{"formula": "Hf2GaC", "sg": "R-3m", "xc": "PET-MAD-S 1.6 (machine-learned potential)", "K0 [GPa]": 137}
{"formula": "Zr3PtCu2Al3", "sg": "P-62m", "xc": "EAM (force field)", "remark": "doubtful: it relaxed to a cell whose proportions differ from the given one's by over 8%", "K0 [GPa]": 112}